{"compound": "Ta(CH3C(CH2)CH3)F4/Al3Ta(110) (Al-terminated)", "method": "rev-vdW-DF2", "d_min(Ta–Al), adsorbate Ta to surface Al [Å]": 2.95, "nearest-neighbor distance from adsorbate Ta to surface Ta [Å]": 3.14, "d_min(C–Al), adsorbate C to surface Al [Å]": 2.24, "d_min(F–Al), adsorbate F to surface Al [Å]": 1.78, "longest tantalum-carbon bond length in the adsorbate [Å]": 2.31, "d_max(C-C) within the adsorbate [Å]": 1.52}